First-principles data

[r²SCAN+rVV10] a-Al₂O₃ (7.2 OH/nm²), H2 adsorbed on a full inhibitor layer of butyltrihydroxysilane (bound by Si(nBu)(OH)3 + OH* → SiC4H11O3* + H2O; 3.6 per nm²), 1.11 nm² cell (remark: one patch of a glass that a learned potential made; the slab has a lower form): change in the cell's dipole moment on adsorption (positive if its positive end points outward) = 0.00 e Å, zero-point correction to the adsorption energy = 0.04 eV, harmonic entropy of adsorption (250 °C, 1 bar) = -60 J/(mol K)
[r²SCAN+rVV10] clean W(110), NH3 adsorbed on a full inhibitor layer of aniline (bound by aniline → C6H6N* + ½ H2; 2.7 per nm²), 1.48 nm² cell (remark: includes a rearrangement of the surface): change in the cell's dipole moment on adsorption (positive if its positive end points outward) = 0.15 e Å, change in work function on adsorption = -0.18 eV, zero-point correction to the adsorption energy = 0.12 eV, harmonic entropy of adsorption (250 °C, 1 bar) = -154 J/(mol K)
[r²SCAN+rVV10] clean (100) surface of TiN, tris(acetylacetonato)rhodium adsorbed, 1.78 nm² cell (remark: crowded by its periodic images; the adsorbed molecule has a nearly broken bond): change in the cell's dipole moment on adsorption (positive if its positive end points outward) = 0.10 e Å, change in work function on adsorption = -0.13 eV, zero-point correction to the adsorption energy = -0.16 eV, harmonic entropy of adsorption (250 °C, 1 bar) = -221 J/(mol K)
[r²SCAN+rVV10] Cl/NH-terminated β-Si₃N₄(0001) (6.0 Cl nm⁻², 6.0 NH nm⁻²), RuO4 adsorbed, 1.50 nm² cell: change in the cell's dipole moment on adsorption (positive if its positive end points outward) = -0.04 e Å, zero-point correction to the adsorption energy = 0.01 eV, harmonic entropy of adsorption (250 °C, 1 bar) = -132 J/(mol K)
[r²SCAN+rVV10] a-SiO₂ (4.1 OH/nm²), H2 adsorbed on a full inhibitor layer of butyltrihydroxysilane (bound by Si(nBu)(OH)3 + H* → SiC4H11O2* + H2O; 2.8 per nm²), 1.45 nm² cell (remark: one patch of a glass that a learned potential made; the slab has a lower form): change in the cell's dipole moment on adsorption (positive if its positive end points outward) = -0.01 e Å, zero-point correction to the adsorption energy = 0.05 eV, harmonic entropy of adsorption (250 °C, 1 bar) = -68 J/(mol K)
[r²SCAN+rVV10] Si(100)-(2×1):OH,H (one pair per dimer, OH confined to one side of the dimer row), bis(cyclopentadienyl)ruthenium adsorbed, 1.18 nm² cell: change in the cell's dipole moment on adsorption (positive if its positive end points outward) = 0.38 e Å, zero-point correction to the adsorption energy = 0.04 eV, harmonic entropy of adsorption (250 °C, 1 bar) = -165 J/(mol K)
[r²SCAN+rVV10] clean Cu(100), MoCl5 adsorbed, 1.01 nm² cell: change in the cell's dipole moment on adsorption (positive if its positive end points outward) = -0.69 e Å, change in work function on adsorption = 1.15 eV, zero-point correction to the adsorption energy = 0.00 eV, harmonic entropy of adsorption (250 °C, 1 bar) = -184 J/(mol K)